VMoSe4 in Pmma, orthorhombic, Cl_Se (next to 1 Mo and 2 V), 1/16 substitution
functional: r2SCAN
remark: doubtful: it includes the strain energy of another functional's geometry
substitutional energy: -0.8 eV

GaLa6Sb2 in P-62m, hexagonal, (10-10) surface plane, t_film = 22.1 Å
functional: HISS
remark: doubtful: it includes the strain energy of another functional's geometry
surface energy per unit area: 0.7 J m-2

Zr6MgN in P-1, triclinic
functional: r2SCAN
electronic DOS in a window of about ±0.4 eV centered on the Fermi energy: 0.878 states/eV per atom

AlPt9Ta2 in P4/mmm, tetragonal, neutral V_Ta, 24-atom supercell, referenced to the pure elements
functional: PET-OMAD-S (machine-learned potential)
formation enthalpy: 2.2 eV

Ni2PtSi3 in R3m, rhombohedral, (11-20) surface plane, t_film = 3.7 Å
functional: MS0
electronic DOS in a window of about ±0.2 eV centered on the Fermi energy: 0.623 states/eV per atom

Sn6V6La in P6/mmm, hexagonal
functional: PBEsol
softest optical mode frequency at q = 0 (negative if unstable): 68.73 cm-1

ScGe2TaO8 in I-4, tetragonal, neutral V_Ge (site 2 of 2), 24-atom supercell, referenced to the pure elements
functional: LDA
remark: doubtful: it includes the strain energy of another functional's geometry
formation enthalpy: 11.8 eV

SmScSi in I4/mmm
functional: PBEsol
electronic DOS in a window of about ±0.2 eV centered on the Fermi energy: 4.120 states/eV per atom
spin polarisation near the Fermi level: 91.40 %
highest spin moment of any atom: 5.639 μ_B

In4GaNAs4 in I-4, (100) surface, 18.2 Å film
functional: PET-OMat-S (machine-learned potential)
surface energy per unit area: 0.7 J m-2

InZnTi4N2 in P-6m2, hexagonal, S_N, 1/8 substitution
functional: r2SCAN
a-axis length: 3.077 Å
c lattice constant: 13.71 Å
⟨dNN⟩ (dopant site, 6-fold coordination): 2.266 Å
volume change per atom: 2.907 %

SnMg4Se3Te2 in Cm, monoclinic
functional: r2SCAN
50th-percentile optical transition energy: 4.260 eV

ordered Ag2CuAl3.75In0.25 in R3m, rhombohedral
functional: SOGGA11
electronic DOS in a window of about ±0.4 eV centered on the Fermi energy: 0.346 states/eV per atom

Ni2CoRu3 in Cm, monoclinic
functional: HSE06
electronic DOS in a window of about ±0.2 eV centered on the Fermi energy: 0.601 states/eV per atom

BiCoTlCl6 in P312, trigonal, (11-20) surface plane, t_film = 13.4 Å
functional: HISS
total magnetic moment per atom: 0.3 μB/atom

Sc3S2 in R-3c, rhombohedral, (0001) surface plane, t_film = 5.8 Å
functional: r2SCAN
WF: 4.3 eV

ordered Ta0.5Nb0.5C in R3m, rhombohedral, neutral V_C (site 2 of 2), 28 atoms per supercell
functional: r²SCAN-L
electronic DOS in a window of about ±0.4 eV centered on the Fermi energy: 0.270 states/eV per atom